{"formula": "rhombohedral Ca2 Co3 Zn1", "sg": "R-3m", "xc": "hybrid DFT (HSE06)", "remark": "doubtful", "formation energy [eV per atom]": -0.09}
{"formula": "tetragonal Al1 Cl5 Cs2", "sg": "P4/mmm", "xc": "DFT (r2SCAN)", "volume [Å³ per atom]": 33.6}
{"formula": "Mg5CdPt4Au2", "sg": "I4/mmm", "case": "at 5 GPa", "xc": "DFT (PBEsol)", "density of states within about 0.4 eV of the Fermi level [states/eV per atom]": 0.240}
{"formula": "rhombohedral Cd1 Hg3 S3 Te1", "sg": "R3m", "xc": "hybrid DFT (HSE06)", "calculated band gap [eV]": 0.50}